Calculations on MoNi3 (space group Pmmn, orthorhombic) with PBEsol yield a net magnetic moment μ of 0.00 μ_B/atom.

With HSE06, we obtain for In2Ga4O9 (space group P-3c1) a net magnetic moment μ of 0.00 μ_B/atom.

With r2SCAN, we obtain for PrThPd6 (space group P4/mmm) (remark: 4f moments left out) a net magnetic moment μ of 0.00 μ_B/atom.

With r2SCAN, we obtain for ScMn2Ga5 (space group I4/mmm, tetragonal) a net magnetic moment μ of 0.00 μ_B/atom.

With r2SCAN, we obtain for Ti5B6 (space group Cmmm, orthorhombic) a net magnetic moment μ of 0.00 μ_B/atom.

With r2SCAN, we obtain for Ra4Zr3TiO12 (space group P4/mmm, tetragonal) a net magnetic moment μ of 0.00 μ_B/atom.

With r2SCAN+rVV10, we obtain for Ta2Ge (space group I4/mcm, tetragonal) a net magnetic moment μ of 0.00 μ_B/atom.

Calculations on TmCuSe2 (space group P3m1) with r2SCANh (remark: 4f moments left out) yield a net magnetic moment μ of 0.00 μ_B/atom.

With r2SCAN, we obtain for Pr6N5 (space group C2/m, monoclinic) (remark: 4f moments left out; the magnetic order is undecided) a net magnetic moment μ of 0.09 μ_B/atom.

Calculations on Sc9Al3O2 (space group P-3m1, trigonal) with r2SCAN yield a net magnetic moment μ of 0.26 μ_B/atom.

Calculations on TmMg3Au2 (space group Pmc2_1, orthorhombic) with r2SCAN (remark: 4f moments left out) yield a net magnetic moment μ of 0.00 μ_B/atom.

Calculations on Cu2CdGeTe3S (space group Cm, monoclinic) with r2SCAN+rVV10 yield a net magnetic moment μ of 0.00 μ_B/atom.

Calculations on Ge2Se3 (space group P-31m) with optB86b-vdW yield a net magnetic moment μ of 0.00 μ_B/atom.

Calculations on Sb16Se3 (space group R-3m, rhombohedral) with r2SCAN+rVV10 yield a net magnetic moment μ of 0.00 μ_B/atom.

With r2SCAN+rVV10, we obtain for BaAu3Bi3 (space group P6_3/m, hexagonal) a net magnetic moment μ of 0.00 μ_B/atom.

With r2SCAN+rVV10, we obtain for Ag4HgGe2S7 (space group Cc) a net magnetic moment μ of 0.00 μ_B/atom.